{"formula": "Si(111):H (1 H per top Si)", "case": "etch step (*Si)SiHCl2 + H2O(g) → *SiH + SiHCl2(OH)(g) (H2O breaking the last Si-Si back bond), periodic slab with a lateral area of 1.15 nm²", "xc": "rev-vdW-DF2//r²SCAN+rVV10", "remark": "not checked against measurements", "adsorption energy before reaction (negative if bound) [eV]": -0.20, "reaction energy (from the separated reactants to the separated products) [eV]": -0.59, "reaction energy (from the separated reactants to the adsorbed products, before desorption) [eV]": -0.79, "desorption energy of the gaseous product [eV]": 0.20}